DFT results

LiZrSe2 [P-3m1], (11-20) surface, 11.0 Å film by HSE06 → workfunction 4.36 eV
Zr<sub>2</sub>FeIn, (110)-oriented film, approximately 9 Å thick, indexed in the ordered unit cell, with Al on the outermost In sites by HSE06 → workfunction 4.15 eV
Zr<sub>2</sub>Co<sub>3</sub>Al [P6<sub>3</sub>/mmc], (10-10) slab, 13.1 Å thin film by r2SCAN+rVV10 → workfunction 3.88 eV
MgZrZn<sub>2</sub> [Fm-3m], (110) slab, 16.1 Å thin film by r2SCAN+D3(BJ) → workfunction 4.34 eV
Hf<sub>6</sub>VAs<sub>2</sub> [P-62m], (10-10) slab, 19.1 Å thin film by WC → workfunction 3.25 eV
Cs<sub>2</sub>PdAuO<sub>4</sub> [Amm2], (010) slab, 7.8 Å thin film by r²SCAN → workfunction 3.81 eV
Ir<sub>2</sub>AuSi<sub>2</sub> [I4/mmm], (101) slab, 6.9 Å thin film by HISS+SOC → workfunction 4.58 eV
CsCu<sub>5</sub>Se<sub>3</sub> [Pmma], (100) slab, 14.9 Å thin film by vdW-DF2 → workfunction 4.45 eV